Calculations on the EI channel yielding rearranged [N(Si(CH3)3)2]⁺ and neutral BCl₂ from gas-phase BCl₂(N(Si(CH3)3)2), with 2 electrons outgoing (hmds: bis(trimethylsilyl)amido) with r2SCAN-D4//ωB97X-D3(BJ) (remark: not checked against measurements) yield a minimum energy thermochemically required for the reaction at 0 K of 10.99 eV. Calculations on the Au(111)/w-Zn₀.₆₇Mg₀.₃₃O(0001)/Au(111) capacitor in short circuit (thickness 8 cation planes, cation-ordered alloy (zigzag chains of the less abundant cation), fcc-Au strained in plane to the ferroelectric, atomically sharp interfaces, monodomain) with PBEsol on r2SCAN+rVV10 geometries (remark: not checked against measurements; an electrode reconstructed; a band edge may be pinned at the Fermi level) yield an electric field in the film perpendicular to the interfaces (positive in the polarisation direction) of -2.7 MV/cm. Calculations on the reaction AsH* → As* + H* (decomposition of an adsorbed fragment; the group's H moves to a surface Si atom that is two bonds from its site) bridging the two atoms of one dimer (Si and Si) on (001)-(2×1) surface of Si, clean away from the reaction site (surface supercell of 2.36 nm²) with transition-state theory on RPBE//r2SCAN+rVV10 (remark: r2SCAN+rVV10 missed its lab check on barriers; a spin crossing wasn't calculated; the path was followed in a higher electronic state) yield a log10 k (k in s⁻¹) at 400 °C of 8.4, a log10 k (k in s⁻¹) at 600 °C of 9.4, a log10 k (k in s⁻¹) at 800 °C of 10.1 and a log10 k (k in s⁻¹) at 1000 °C of 10.5. With r2SCAN, we obtain for Sn on Au's site next to a vacancy of Au in Au (space group Fm-3m) (in the lowest form on its migration path) (remark: a rival form or path lies close; the same calculation in PBEsol missed its lab check) a relaxation volume of -3.1 Å³. Calculations on a short-circuited HfN(111)/Al₀.₇₅Y₀.₂₅N(0001)/HfN(111) capacitor with a wurtzite film and N-terminated electrodes (single-domain ordered alloy film of 8 cation planes, less abundant cation in zigzag chains, atomically sharp contacts to rock-salt HfN strained to the film, first plane at the interface P points away from) with r2SCAN+rVV10 (remark: not checked against measurements; an electrode reconstructed) yield a cation ⟨q_Bader⟩ in cation layer 7 of 2.28 e and a cation ⟨q_Bader⟩ in cation layer 8 of 2.28 e. With DD-r2SCAN, we obtain for a pair made of Hf replacing Ga and a Ga vacancy defect in β-Ga₂O₃ (4-fold O-coordinated Ga site (mean distance 1.84 Å) and 4-fold O-coordinated Ga site (mean distance 1.84 Å), total magnetic moment 1 μB for q = -1 and 0 μB for q = -2, metastable configuration for q = -1) (remark: it has rearranged away from the named sites; one charge is never the lowest (negative U); such values missed their lab check) a Franck–Condon relaxation energy in charge state -1 after a vertical transition from charge state -2 of 1.35 eV, a dimensionless Huang–Rhys coupling constant S for the defect relaxing in charge state -1 from its charge -2 geometry of 34, an effective phonon frequency ħΩ for charge state -1 in the -1/-2 configuration coordinate diagram of 34 meV, a Franck–Condon relaxation energy in charge state -2 after a vertical transition from charge state -1 of 1.46 eV, a dimensionless Huang–Rhys coupling constant S for the defect relaxing in charge state -2 from its charge -1 geometry of 34 and an effective phonon frequency ħΩ for charge state -2 in the -1/-2 configuration coordinate diagram of 38 meV. Calculations on the reaction Ru(cod)(CO)3* → Ru(CO)3* + cod* on Ru(0001) precovered with 7.5 NH per nm² (1.59 nm² cell, cod: 1,5-cyclooctadiene) with harmonic transition-state theory on RPBE//rev-vdW-DF2 (remark: the layer has a lower arrangement that the search missed; only an estimate, as no saddle converged; may be too fast, as any rise to the separated fragments isn't counted) yield a log₁₀ of the reaction probability per gas-surface collision at 300 °C, without blocking by the layer of -16.0. With r2SCAN ΔSCF, we obtain for a Ga atom (with a share of the trapped electrons; neighbours O at 1.86, 1.90 and 1.94 Å; nearest metal Ga at 2.49 Å; 3.08 Å from the defect) at interstitial H (charge -1; as a hydroxyl; nearest metals Ga at 2.5 Å, Zn at 2.6 Å, Zn at 2.8 Å, Zn at 2.8 Å and Ga at 3.1 Å) in amorphous Ga-Zn oxide (Ga:Zn = 1:1) (remark: not checked against measurements; a learned potential made the glass; metals trap two of the electrons; includes a lasting rearrangement of the glass; without the cell's charged background, about 0.2 eV higher per unit of positive charge) a Ga 2p BE shift vs. mean Ga BE of the defect-free film of -0.37 eV. Calculations on a substrate-free layer, 1.68 nm thick, parallel to the (100) plane of PdSi (space group Pnma) (24 atomic planes, both surfaces ending in Si 0.97 Å above the adjacent Pd plane as cut, current in the [010] direction at 300 K, from atomic-sphere projections) with r2SCAN yield a ballistic conductance projected onto layer 7 from the top (Pd), normalised to the total of 5.8 %, a ballistic conductance projected onto layer 8 from the top (Si), normalised to the total of 1.9 %, a ballistic conductance projected onto layer 9 from the top (Si), normalised to the total of 2.0 %, a ballistic conductance projected onto layer 10 from the top (Pd), normalised to the total of 5.2 %, a ballistic conductance projected onto layer 11 from the top (Pd), normalised to the total of 5.0 % and a ballistic conductance projected onto layer 12 from the top (Si), normalised to the total of 2.1 %. With r2SCAN, we obtain for Al on Ga's site near the interface of pseudomorphic Al0.25Ga0.75N on GaN(0001) (1.6 Å into the GaN from interface 2, the N face, (000-1), of GaN against Al0.25Ga0.75N, at a site bonded to 4 N) (remark: one site in one model; shallow levels aren't counted) a charge state stable throughout the band gap of GaN of 0.00 e. Calculations on diffusion of the Ir self-interstitial along the coincidence interface of IrAl(110) with Ta-terminated WC-type TaN(0001) (matched at 9:16 surface cells, rotated by 5.9°, TaN strained by -0.4% and -4.2%) with PBEsol (remark: the same calculation in r2SCAN missed its lab check; an idealized interface) yield an energy change on moving the defect from bulk IrAl to the boundary (negative if energetically favourable) of -3.24 eV. Calculations on c-Si (Fd-3m) containing 1.5×10²¹ Mn atoms per cm³ on lattice sites (3.12 at.%) (regularly spaced neutral dopants, constrained to the pristine r2SCAN cell, no SO coupling) with LAK on r2SCAN geometries (remark: not checked against measurements; its carriers are neither clearly free nor bound) yield a shift upon doping of the lowest component of the split minority-spin CBM of -0.029 eV, a spectral weight of the lowest level of the split conduction band edge (minority spin) of 76 %, a ΔE_CBM (doped − undoped, 2nd-lowest sublevel, minority spin) of 0.754 eV and a spectral weight of the next-to-lowest minority-spin level formed by the splitting of the bottom of the conduction band of 10 %. Calculations on the reaction Sn* + TaF5(g) → [1 Ta in Sn's place, with 1 F adsorbed]* + SnF4(g) at a top Sn atom (originally bonded to 5 O) on pristine rutile SnO₂(110) (cell area 1.29 nm²) with r2SCAN+rVV10 (remark: not checked against measurements; sensitive to the slab's thickness) yield a reaction energy ΔE of the surface conversion of 1.07 eV. Calculations on the reaction Zn-O + NH3 → Zn-NH2 + H-O of one molecule with one Zn-O bond in amorphous InGaZnO4 (at one 1.97 Å bond picked as typical, with the attacked Zn bonded to 5 O, and the leaving O to 1 Zn and 3 In at angles of 92°, 115° and 139° to the bond, at the transition state) with r2SCAN+rVV10 (remark: a learned potential made the glass; other bonds change too; the attacked bond doesn't fully break) yield an imaginary normal-mode frequency with the remainder of the glass matrix immobilized of 222 1/cm, a d(Zn–O) between the attacked and leaving atoms of 2.44 Å, a distance between the attacked Zn and the N of the molecule of 2.13 Å, a r(N_mol···H_transferred) of 2.01 Å and an O···H distance (leaving atom to transferred atom) of 0.97 Å. Calculations on the aqueous cleavage of the Si-H bond of SiH2(CH3)-H (a cluster model of hydrogen-rich SiC or SiCO) by water (pure water, 3 explicit water molecules added, direct reaction, no adduct formed) with DLPNO-CCSD(T)/CBS//B3LYP-D4 plus ωB97M-V/SMD solvation (remark: this method missed its lab check) yield an overall free-energy barrier ΔG‡ (25 °C, largest climb from the reactants or any earlier minimum) of 153.2 kJ mol⁻¹ and a per-bond log10 TST rate (rate in s⁻¹) in water alone at T = 25 °C of -14.0. Calculations on a Ga atom (bonded to 4 O; to 5 O without the defect; 2.55 Å from the defect) at an O vacancy (charge 0; the missing O was bonded to 2 In and 2 Ga; nearest metals Ga at 1.5 Å, In at 1.8 Å, In at 2.2 Å, Ga at 2.5 Å and Ga at 3.7 Å) in a-In-Ga-O (cation ratio In:Ga = 1:2) with r2SCAN (remark: such values missed their lab check; a learned potential made the glass) yield a quadrupole interaction constant C_Q of the ⁷¹Ga nucleus of 23.5 MHz and a quadrupolar asymmetry parameter η_Q of 0.15. With HSE06 on r2SCAN geometries, we obtain for a Ga atom (bonded to 4 O; 3.96 Å from the defect) at interstitial H (charge +1; as a hydroxyl; nearest metals Zn at 2.5 Å, Zn at 2.5 Å, Zn at 2.6 Å, Zn at 2.8 Å and Zn at 2.9 Å) in amorphous Ga-Zn oxide (Ga:Zn = 1:5) (remark: such values missed their lab check; a learned potential made the glass; includes a lasting rearrangement of the glass) a quadrupole interaction constant C_Q of the ⁷¹Ga nucleus of 19.1 MHz. Calculations on F on O's site next to F on O's site in HfSiO4 (space group I41/amd) (charge +1, spin 1/2, about C2 symmetry, nucleus: O with 1 Si at 1.63 Å and 2 Hf at 2.12 to 2.26 Å, 3.49 Å from the atom with the most spin, mean of 2 alike) with r2SCAN on HSE06 geometries (remark: this charge is never the stable one; in a test radical the isotropic part was over 25% off the all-electron value) yield an a_iso(¹⁷O) of -1.39 MHz and an anisotropic part b of the ¹⁷O hyperfine interaction (A∥ = a_iso + 2b) of -0.60 MHz. Calculations on an O atom (bonded to 1 Ga and 3 Zn; 2.58 Å from the defect) at interstitial H (charge -1; as H on metal; nearest metals Zn at 1.7 Å, Zn at 1.9 Å, Zn at 2.0 Å, Zn at 3.1 Å and Zn at 3.4 Å) in amorphous multicomponent oxide with In, Ga and Zn cations in a mole ratio of 1:3:6 with LAK on r2SCAN geometries (remark: such values missed their lab check; a learned potential made the glass; usually not the lowest form at this charge; includes a lasting rearrangement of the glass) yield a ¹⁷O QCC (C_Q) of 2.90 MHz. With HSE06 ΔSCF, we obtain for an O atom (bonded to 1 H at 0.97 Å, 1 Ga at 1.81 Å and 1 Zn at 2.05 Å; bonded to the added H; 5.9 Å into the amorphous InGaZnO4 from the interface) at an O vacancy with added 2 H (charge +4; 5.5 Å into the amorphous InGaZnO4 from the interface) in a stack of amorphous HfO2 on amorphous InGaZnO4 (remark: atoms' shifts narrowly missed their lab check; one small model of the interface; includes a wider rearrangement of the stack; atoms move off their sites; the passivant doesn't stay bonded at the defect) a ΔE_B(O 1s) referenced to the average line position inside the a-InGaZnO₄ layer without the defect of 1.96 eV. Calculations on an ordered monolayer of the thiol C11H24OS (R-SH → RS* + ½ H2, R = 11-hydroxyundecyl) on bare RuAl(110) (5.32 molecules per nm², 2 per cell) with rev-vdW-DF2 (remark: r2SCAN+rVV10's magnetism here may be an artefact) yield a count of tail torsion angles in the gauche state of 0 per cell, an average number of bonds anchoring the adsorbate to the surface of 2 per molecule and an average distance from the adsorbate's S to the surface Ru atoms it is bonded to of 2.35 Å. With r2SCAN+SOC, we obtain for CoPtO₂ (space group R3̄m) (remark: not checked against measurements) a ρλ along the a axis at constant λ of 15.0 ×10⁻¹⁶ Ω m², a ρ₀λ product along c (constant mean free path approximation) of 36400 ×10⁻¹⁶ Ω m² and a ρλ averaged over directions at constant λ of 22.5 ×10⁻¹⁶ Ω m². Calculations on the etch reaction of Ge(OH)₃-GeH₃ with NH₄⁺/HF₂⁻ (germanium cluster model, Ge-Ge bond breaking, aqueous) (associative mechanism, 3 additional explicit waters, preformed etchant complex at 1 mol/L) with r2SCAN-D4/SMD//B3LYP-D4 (remark: this method missed its lab check; ωB97M-V's barriers for Ge and SiGe are far above those from measured etch rates) yield an overall free-energy barrier ΔG‡ (25 °C, largest climb from the reactants or any earlier minimum) of 139.7 kJ mol⁻¹ and a log10(k_Eyring/s⁻¹) per bond at 25 °C with 1 mol/L pre-associated etchant of -11.7. With r2SCAN, we obtain for Mg at the Ir(111)/3C-SiC(111) coincidence interface with Si-terminated SiC (interfacial solute density of one atom per 0.77 nm², 4:3 surface cells in coincidence at 30°, SiC side strained by 1.9% and 1.9%) (remark: this method missed its lab check; an idealized interface, with no sites tried inside the SiC; the conductor would break within itself first; includes a transfer of charge that parted faces wouldn't have) a Rice-Wang ΔW_sep per solute, solute retained on the cleaved SiC surface (< 0 embrittling) of 0.55 eV and a change in work of separation per unit area, solute on the SiC fracture surface of 0.11 J/m2. Calculations on the gas-phase protonolysis CpRh(CO)2 + HBr → RhBr(CO)₂ + CpH with r2SCAN-D4//ωB97X-D3(BJ) (remark: the same calculation in ωB97M-V missed its lab check on transition metals' reaction enthalpies) yield a ΔH_rxn at 298 K of 81.9 kJ mol⁻¹. Calculations on the gas-phase ligand exchange SiH3N(CH3)2 + SiH(CH3)3 → SiH4 + Si(CH3)3(N(CH3)2) with CCSD(T)//ωB97X-D3(BJ) (remark: not checked against measurements) yield a ΔH_rxn at 298 K of -13.7 kJ mol⁻¹. Calculations on chlorine-doped cubic SrTiO₃ (space group Pm-3m), 1.23% O-site substitution, 6.2×10²⁰ cm⁻³ (regularly spaced neutral dopants, constrained to the pristine r2SCAN cell, no SO coupling) with LAK on r2SCAN geometries (remark: not checked against measurements; forms that distort the whole host were lower) yield a doped-to-undoped band velocity ratio at the Fermi surface, corrected for supercell band folding of 0.99, a spectral weight of the band crossing E_F after unfolding of 96 %, a projection of the band onto Cl atoms at the Fermi surface of 0.1 % and a projected weight of the undoped band on the atom to be replaced, at the Fermi surface of 0.0 %. Calculations on an ordered monolayer of the thiol C10H5F17S (R-SH → RS* + ½ H2, R = 1H,1H,2H,2H-perfluorodecyl) on bare Re(0001) substrate (3.81 molecules per square nanometre, with 1 in the computational cell) with rev-vdW-DF2 (remark: not checked against measurements) yield a SAM formation energy per molecule vs the unfunctionalized surface and gas-phase precursor (negative if exothermic) of -2.66 eV, a reaction energy per unit area relative to the uncoated surface and gas-phase molecules (negative = favorable) of -10.1 eV/nm² and a work function of the surface without the monolayer of 5.28 eV. Calculations on TiAl₃ (space group I4/mmm) (D0₂₂, ideal tension in [001], relaxed transverse and shear stresses) with PBEsol (remark: not checked against measurements; in r2SCAN an instability sets in before the peak) yield an engineering tensile strain at peak stress of 27.5 %. With one-shot HSE06 on r2SCAN+rVV10 orbitals and geometries, we obtain for a free-standing (100) film of 5 cation layers cut from antipolar orthorhombic (Pbca) HfO2 (indexed on a 10.0 × 5.2 × 5.0 Å cell, bare) (remark: not checked against measurements; it may have no barrier to the lower form; only metastable) a surface energy (mean of both faces) of 2.0 J/m2 and an E − E(bulk monoclinic P21/c) of 715.7 meV per cation. Calculations on an ordered monolayer of the sulfonic acid C18H38O3S (R-SO3H → RSO3* + H*, R = octadecyl, H* on a surface anion) on clean wz-ZnO(101̄0) surface (3.98 molecules per square nanometre, with 2 in the computational cell) with rev-vdW-DF2 (remark: this kind of calculation missed its lab check) yield a monolayer height, measured from the uncoated surface's highest atom to the molecules' highest atom with H omitted of 19.5 Å. Calculations on Pca21-phase ZrO₂ doped with 3.12% La and 3.12% Sc (cation-site basis) and containing 1.56% compensating O vacancies (O-site basis) (zero stress, one Zr₃₀LaScO₆₃ special quasirandom structure (SQS)) with r2SCAN+rVV10 (remark: not checked against measurements) yield a mean electronic dielectric constant of 5.02.